| Crystal | Symmetry | System | Functional | Density of states within about 0.2 eV of the Fermi level [states/eV per atom] |
|---|---|---|---|---|
| orthorhombic GeSi₄C | #44 | (010)-oriented surface, 3.7 Å film | DFT (r2SCAN) | 0.347 |